DFT results

With r²SCAN ΔSCF on r²SCAN+rVV10 geometries, we obtain for a C atom (bonded to 3 H and Al; one of 2 alike) of intact adsorbed AlMe2Cl on amorphous Al2O3 with 7.2 OH groups/nm² (coverage 0.90 per nm²) (remark: its lab check passed, but had no case like this; one small patch, and a learned potential made the glass; the surface is metastable, as it has a lower form; a bond of the surface opens) a core-level C 1s binding energy (from the vacuum level of the adsorbate-free surface, calibrated to one measured line) of 288.45 eV.
Calculations on the ionizing collision of an electron with a free SeH molecule yielding Se + H⁺ + 2e with B2GP-PLYP-D3(BJ)//ωB97X-D3(BJ) (remark: not checked against measurements) yield a thermochemical threshold energy at 0 K of 16.68 eV.
With r2SCAN, we obtain for the Σ3 (77-5)/(-1 -1 11)[1-10] asymmetric tilt grain boundary in fcc Rh (remark: not checked against measurements) a work of separation to the crystal's plain, relaxed faces of 3.88 J/m² and a work of cleaving the perfect crystal on the boundary's planes of 5.13 J/m².
With LAK on r²SCAN geometries, we obtain for an O atom (bonded to 2 In and 1 Ga; 3.08 Å from the defect) at interstitial H (charge +1; as a hydroxyl; nearest metals Ga at 2.5 Å, In at 2.6 Å, In at 2.8 Å, Zn at 2.8 Å and Ga at 2.8 Å) in amorphous form of InGaZnO4 (remark: such values missed their lab check; a learned potential made the glass; the sign means little, as η is near 1) a quadrupole coupling C_Q of ¹⁷O of -4.76 MHz.
With r2SCAN, we obtain for Rh on Ti's site at the I2 stacking fault on (0001) in Ti (P63/mmc) (remark: this method probably overstates the magnetism) a distance from Rh to its nearest atom (on the site nearest the fault plane) of 2.831 Å, a distance from Rh to its nearest atom (far from the fault) of 2.754 Å and a relaxation volume (far from the fault) of -5.9 Å³.
With LAK on r²SCAN geometries, we obtain for an In atom (bonded to 6 O; 3.68 Å from the defect) at interstitial H (charge -1; as H on metal; nearest metals In at 1.9 Å, In at 2.0 Å, In at 2.9 Å, In at 3.1 Å and In at 3.1 Å) in amorphous In2O3 (remark: such values missed their lab check, which had only other elements; a learned potential made the glass; usually not the lowest form at this charge) a quadrupole coupling C_Q of ¹¹⁵In of 204 MHz.
Calculations on the reactant complex of the gas-phase protolysis Ga(CH3)3 + N2H4 → Ga(NH2NH)(CH3)2 + CH4 (singlet) with ωB97X-D3(BJ) yield an entropy at 298 K and 1 bar relative to the separated reactants of -152.3 J/(mol K) and a total Hirshfeld charge on the first reactant's atoms of -0.26 e.
With r²SCAN with HSE06 band edges, we obtain for a Fe-for-Si substitution (FeSi) in 4H-SiC (on the 2b site with 4 C neighbours at a mean 1.89 Å) (remark: less sure for a partly filled d or f shell; a charge may not be stable; the host's gap may be too narrow; this method missed its lab check) a transition level above valence band (-1/-2) of 3.12 eV and a transition level below conduction band (-1/-2) of 0.02 eV.
With B3LYP-D4/C-PCM with no outer waters, we obtain for aqueous [TeO(C2H4NO2)(OH)4]⁻ (octahedral, singlet, ligand bound by 1 amine N; ligand, in any protonation state: glycinate) a highest harmonic wavenumber of 3739 cm-1.
Calculations on the fcc Rh(111) / about 20 Å of melt-quenched TaN / fcc Rh(111) junction (the lowest in energy of 3 small samples, listed from the bottom up, close-packed rows parallel, the two leads twinned) with r2SCAN (remark: this method missed its lab check; a learned potential made the glass; it has moments that may be an artifact) yield a rigid work of separation (at the weakest rigid cut) of 3.61 J/m², a relaxed work of separation (at the weakest rigid cut) of 3.41 J/m², a rigid work of separation (between the lower Rh and the TaN) of 5.78 J/m² and a rigid work of separation (between the TaN and the upper Rh) of 5.80 J/m².
Calculations on the Σ37 (750)[001] symmetric tilt grain boundary in bcc W with PBEsol (remark: the same calculation in r2SCAN missed its lab check) yield a grain boundary energy of 2.217 J/m².
With r²SCAN-D4//ωB97X-D3(BJ), we obtain for the gas-phase dissociation BMe3 → BMe2 + CH3 (remark: not checked against measurements) a bond dissociation energy at 0 K of 4.07 eV.
With PBE0-D3(BJ) on r²SCAN+rVV10 geometries, we obtain for the reaction Si-C + NH3 → Si-NH2 + H-C of one molecule with one Si-C bond in amorphous SiOCN with 11% H (modelled as Si40O40N18C10H14) (at one 1.88 Å bond picked as typical, with the attacked Si bonded to 2 O, 1 N and 1 C, and the leaving C to 2 H and 2 Si at angles of 106°, 106° and 129° to the bond) (remark: the glass is a bond-switching model) a calculated gap of the cell at Γ (before the molecule comes) of 6.04 eV, a calculated gap of the cell at Γ (with the molecule beside it, before it reacts) of 6.06 eV, a calculated gap of the cell at Γ (at the transition state) of 5.84 eV and a calculated gap of the cell at Γ (in the product) of 6.05 eV.
Calculations on the decomposition of surface-bound CH3CH2OH to surface-bound CH3CH2O and hydrogen adatom on Ir(111) with rev-vdW-DF2 (remark: this method missed its lab check) yield an activation barrier from the adsorbed reactant of 0.71 eV and an energy of the transition state relative to the gas-phase reactant of -0.08 eV.
With vdW-DF2, we obtain for MeCHO adsorbed on Ru(0001), with a full layer of H in fcc hollows (coverage 0.99 per nm², intact) (remark: not checked against measurements; at best metastable, as a reacted form is lower in r2SCAN+rVV10) an adsorption energy (negative if bound) of -0.25 eV.
With B2GP-PLYP-D3(BJ)//ωB97X-D3(BJ), we obtain for gaseous Co(CO)3(NO) (name: tricarbonyl(nitrosyl)cobalt) a vertical ionization energy of 8.23 eV.